1. TS2 for H3O⁺-promoted hydrolytic cleavage of the Al–P bond of AlCl2(H2O)–PH2, a cluster model of AlP, in water, 3 further explicit waters, etchant at 1 mol/L, hydrolysis; at this point: Al-P breaks: ωB97M-V/SMD//B3LYP-D4 (remark: the vibrations don't confirm a saddle) Wiberg index of the scissile Al–P bond to the leaving group 0.19, central Al atomic charge (IAO) 1.18 e, IAO charge on the leaving P 0.11 e